Computed values

ordered In₀.₆Al₀.₄P₀.₈Sb₀.₂ (R3m), +3% (0001) biaxial strain; DFT-r2SCAN; cell length a: 4.255 Å; unit cell dimension c: 50.39 Å; ρ_calc: 4.061 g cm⁻³; mean distance to the closest neighbouring atom: 2.523 Å; smallest first-neighbour distance of antimony: 2.649 Å; maximum first-shell bond length around antimony: 2.729 Å
W2S3Te (Pm); rVV10; bulk modulus B0: 52 GPa
Li₂GeS₃ (lithium metathiogermanate) (Cc); HLE16; me*: 2.10 m_0
MgCd3HgS5 (R3m); DFT-r2SCAN; me*: 0.15 m_0